Simulation summary

MgWB4 (space group #191)
functional: r2SCAN
magnetic moment: 0.00 μB per atom